Computed values

HSE06 run on ordered Cs1.5Rb0.25K0.25CuP [Cm] finished: computed smallest direct gap = 1.698 eV, directional harmonic mean hole mass ⟨1/mh*⟩⁻¹ = 1.088 mₑ
r2SCAN run on ZrIrCuAl [P-43m] finished: crystal density = 9.911 g/cm^3, average distance from each atom to its closest neighbor = 2.611 angstrom, unit cell dimension a = 6.305 angstrom
PBEsol run on VRuFeIn [F-43m] finished: heat of formation = -0.01 eV per atom
LDA run on GeBi2Sb2Se7 [P3m1] finished: heat of formation = -0.30 eV per atom
DSH run on Ca5P8 [C2/m] finished: computed smallest direct gap = 1.997 eV
PBEsol run on TiNbO4 [I-4m2] finished: volume = 12.1 A^3/atom
r2SCAN+rVV10 run on ordered ScFe2Si0.5Ge0.5C [Amm2] (remark: doubtful: the average over energy may be far from the value at the Fermi level itself, and can even change the other way) finished: electronic density of states near the Fermi level (within about 0.2 eV) = 0.784 states/eV per atom
HSE06 run on NaMoIn2F6 [I4/mmm] finished: net magnetic moment μ = 0.30 Bohr magnetons per atom
LDA run on Y6PdIn2 [P-62m] finished: electronic density of states near the Fermi level (within about 0.2 eV) = 1.557 states/eV per atom
PBEsol+DMFT run on Fe2Ni3Ge [P-3m1] finished: largest screened d-shell local moment in the paramagnetic phase = 2.357 μB, largest unscreened (instantaneous) d-shell local moment = 2.642 μB
LAK run on Mg3Pd4In2 [P-3m1] (remark: doubtful: it includes the strain energy of another functional's geometry) finished: heat of formation = -0.54 eV per atom
r2SCAN run on CuAg5Sn2 [Pm], -1.5% uniaxial strain along [001] finished: unit cell dimension a = 5.140 angstrom, length of lattice vector b = 4.763 angstrom, c-axis lattice parameter = 5.888 angstrom, crystal density = 9.681 g/cm^3, average distance from each atom to its closest neighbor = 2.878 angstrom, shortest center-to-vertex distance in the Ag coordination polyhedron = 2.845 angstrom